Compound; Space group; Method; Intrinsic carrier density at 300 K [per cm³]
Cs2I6Pd; Fm-3m, no. 225; HSE06+SOC; 1.5e+16